{"formula": "(112̄0)-oriented rhombohedral Co₃PtPd surface", "sg": "R3m", "case": "5.3 Å film", "xc": "r²SCAN", "total magnetic moment per atom [μB/atom]": 1.32}
{"formula": "hexagonal RuCo₂Ni", "sg": "P6̄m2", "xc": "r²SCAN", "total magnetic moment per atom [μB/atom]": 1.17}
{"formula": "(110)-oriented tetragonal Ti₃Co₅Al₂ surface", "sg": "P4/mmm", "case": "8.2 Å film", "xc": "r²SCAN", "remark": "doubtful", "total magnetic moment per atom [μB/atom]": 0.21}
{"formula": "Fe3CoNi6", "sg": "P21/m", "xc": "WC", "total magnetic moment per atom [μB/atom]": 1.38}
{"formula": "(100)-oriented tetragonal CoPt₈ surface", "sg": "I4/mmm", "case": "12.4 Å film", "xc": "PBEsol", "total magnetic moment per atom [μB/atom]": 0.44}
{"formula": "orthorhombic ErSeI", "sg": "Pmmn", "xc": "r2SCAN+D3(BJ)", "remark": "not the ground state", "total magnetic moment per atom [μB/atom]": 1.00}
{"formula": "Co4V2SiGe3", "sg": "Amm2", "xc": "HISS", "remark": "doubtful: the cells may be in different spin or electronic states, so their differences needn't come from the stated change", "total magnetic moment per atom [μB/atom]": 0.88}
{"formula": "(100)-oriented monoclinic PtNi₂ surface", "sg": "C2/m", "case": "15.4 Å film", "xc": "N12", "total magnetic moment per atom [μB/atom]": 0.55}